First-principles data

Task: estimate the DFT (LDA) result for Ba2IrCuO6 in I4/m (remark: doubtful: it includes the strain energy of another functional's geometry).
Answer: ΔEf -2.03 eV atom⁻¹

Task: estimate the PBEsol+D3(BJ) result for a neutral Ga-on-Sn antisite in Ga6AlSn in P4/mmm (32-atom cell, from the pure elements) (remark: doubtful: it includes the strain energy of another functional's geometry).
Answer: E_form 0.16 eV

Task: estimate the BEEF-vdW result for substitutional W on the Hf site (WHf) in rhombohedral Al₄Hf₂NbC₆ (aluminum hafnium niobium carbide) in R-3m (on 1 of 8 sublattice sites).
Answer: near-Fermi-level density of states (DOS, window half-width ≈ 0.4 eV) 0.184 states/eV per atom

Q: What does r²SCAN+rVV10 give for substitutional Sn on the Sb site (SnSb) in tetragonal CoNi₂Sb (cobalt nickel antimonide) in P4/mmm (25% Sn-doped)?
A: The near-Fermi-level density of states (DOS, window half-width ≈ 0.4 eV) is 0.866 states/eV per atom.

Task: estimate the MACE-MPA-0 (machine-learned potential) result for tetragonal Fe₂AlSi (iron aluminum silicide) in P4/mmm.
Answer: elastic tensor component C44 149.2 GPa, polycrystalline Poisson's ratio ν (Hill average) 0.260, longitudinal sound velocity vl (polycrystalline) 7.901 km s⁻¹, transverse wave speed cT in a polycrystalline solid 4.502 km s⁻¹ and elastic-constant Debye temperature TD 672.9 K

Task: estimate the DFT-HSE06 result for a thin (10-10)-oriented layer of TiCoGe (titanium cobalt germanide) (~10 Å thick, indexed on the ordered crystal's axes, outermost Co replaced by Pd).
Answer: work function Φ 4.77 eV

Q: What does DFT-HSE06 give for CaPt3PdB in P6/mmm?
A: The ΔEf is -0.77 eV atom⁻¹.

Task: estimate the DFT-HSE06 result for TaMo7 in R-3m.
Answer: near-Fermi-level density of states (DOS, window half-width ≈ 0.2 eV) 0.383 states/eV per atom